| Compound | Space group | System | Theory | Binding energy (positive if they attract) (between neutral defects) [eV] |
|---|---|---|---|---|
| alpha-quartz silicon(IV) oxide | P3_221, trigonal | complex formed by a Ge-for-Si substitution and a B-for-Si substitution | DFT-HSE06 | 0.10 |